Computed values

Bi2Te2S (R-3m, No. 166), temperature: 600, bands: hse06, carriers: electrons, doping: 19 by strained cells' stresses (r2SCAN+rVV10) => longitudinal modulus, as AMSET was given it 55 GPa
GaYBa2Te5 (Cmc2_1, No. 36) by strained cells' stresses (r2SCAN+rVV10) => longitudinal modulus, as AMSET was given it 55 GPa
GaZnAgS3 (C222, No. 21), temperature: 300, bands: hse06, carriers: holes, doping: 19 by strained cells' stresses (r2SCAN) => longitudinal modulus, as AMSET was given it 105 GPa
wurtzite-derived Zn2PN3 by strained cells' stresses (r2SCAN) => longitudinal modulus, as AMSET was given it 335 GPa
In4Bi2Se9 (P-3c1, No. 165), temperature: 300, bands: hse06, carriers: electrons, doping: 19 by strained cells' stresses (r2SCAN) => longitudinal modulus, as AMSET was given it 88 GPa
ZnAl2GeN4 (Pmn21), temperature: 900, bands: hse06, carriers: electrons, doping: 19 by strained cells' stresses (r2SCAN) => longitudinal modulus, as AMSET was given it 355 GPa
La3GaTe6 (Cmc21) by strained cells' stresses (r2SCAN+rVV10) => longitudinal modulus, as AMSET was given it 63 GPa
In3ScS6 (I4_1/amd, No. 141), temperature: 900, bands: hse06, carriers: holes, doping: 19 by strained cells' stresses (r2SCAN) => longitudinal modulus, as AMSET was given it 89 GPa
CuZn2InSe4 (I-42m) by strained cells' stresses (r2SCAN+rVV10) => longitudinal modulus, as AMSET was given it 101 GPa
MgZnTe2 (P-4m2) by strained cells' stresses (r2SCAN) => longitudinal modulus, as AMSET was given it 67 GPa
Nb2S9 (P-1, No. 2) by strained cells' stresses (r2SCAN+rVV10) => longitudinal modulus, as AMSET was given it 37 GPa
wurtzite GaP by strained cells' stresses (r2SCAN+rVV10) => longitudinal modulus, as AMSET was given it 166 GPa